First-principles data

1. SrLaGa₂ [P2₁/m, No. 11]: rMS-RPBEl (remark: doubtful: it includes the strain energy of another functional's geometry) formation energy -0.51 eV per atom